First-principles data

Within PBEsol, grain-boundary diffusion of C along the (11-23)[1-100] symmetric tilt boundary of hcp Ru (remark: the same calculation in r2SCAN missed its lab check) is found to have a C interstitial migration barrier along [1-100] of 0.55 eV and a C interstitial migration barrier along [11-2-2] of 1.06 eV.

Within ωB97X-D3(BJ), gaseous SnF4(C2H4)⁻ (doublet, in loosely held pieces, anion of: (ethylene)tetrafluorotin) is found to have a smallest Sn–F separation of 1.945 Å and a smallest Sn–C separation of 4.319 Å.

The removal of one surface atom as AgBr(g) on silver (111) surface, bare before adsorption, with 6.9 × 10¹⁴ Br atoms/cm² adsorbed (periodic surface cell, 0.86 nm² in area) was studied in RPBE//r2SCAN+rVV10 (remark: not checked against measurements; a rebuilt layer, which a real surface needn't reach; an upper bound), where its lowest removal energy found among the sites, with any ligands supplied by the surface equals 0.73 eV.

A nearest-neighbor F_O–Ti_Hf pair in HfO2 (Pca21, No. 29) (charge -1, spin 1, on the O site with 3 Hf at a mean 2.10 Å, about C1 symmetry, nucleus: Hf with 7 O at 2.06 to 2.29 Å, 3.48 Å from the atom with the most spin) was studied in r2SCAN on HSE06 geometries (remark: hardly checked against measurements for such a metal; the electron may be partly the host's own; the isotropic part lacks core polarization), where its ¹⁷⁷Hf Fermi contact hyperfine interaction equals 2.33 MHz and its ¹⁷⁷Hf dipolar HFC A_dip (A∥ = A_iso + 2A_dip) equals 0.12 MHz.

Within HSE06-D3(BJ)//r2SCAN+rVV10 with a CCSD(T) cluster correction, the etch step (*N)SiF3 + COF2(g) → *N(COF) + SiF4(g) (COF2 breaking the last Si-N back bond; once the site has reacted with 2 HF) on β-Si3N4(0001) at surface densities of 6.0 F nm⁻² and 6.0 NH nm⁻² (simulation box with 1.50 nm² in-plane area) (remark: not checked against measurements; a better way to the gas may need less) is found to have a desorption energy of the gas-phase product of 0.32 eV.

Within r2SCAN+rVV10//rev-vdW-DF2, the reaction Si3H8* → SiH3SiH2SiH2* + H* on Si-terminated HfSi(210) (axes b < c < a) (remark: the same calculation in rev-vdW-DF2 missed its lab check) is found to have a transition-state energy relative to the gas-phase reactant of -2.35 eV.

Sb diffusion via vacancies in AlMo3 (Pm-3n, No. 223) (Sb_Mo + V_Mo start, lowest-energy pair with Sb on the Al site, rich limits from the elemental phases or spontaneous vacancy formation, competing phases ignored) was studied in RPBE on r2SCAN geometries (remark: the same calculation in r2SCAN missed its lab check; an upper bound; diffusion in real samples may be far faster), where its activation energy for diffusion including vacancy formation in the molybdenum-rich limit equals 4.91 eV and its activation energy for diffusion including vacancy formation in the aluminum-rich limit equals 4.60 eV.

the gas-phase dissociation AsMe2(tBu) → AsMe(tBu) + CH3 was studied in ωB97M-V//ωB97X-D3(BJ) (remark: not checked against measurements), where its BDE(0 K) equals 2.76 eV.